First-principles data

reactant complex of the gas-phase ligand exchange MoO2(acac)2 + BH3 → MoH(O)2(acac) + BH2OC(CH3)(CHC(CH3)(O)), singlet; acac: acetylacetonate; ωB97X-D3(BJ); separation of the boron and oxygen atoms between which the reaction forms a bond: 3.26 angstrom; MBO of the B–O bond that forms in the reaction: 0.00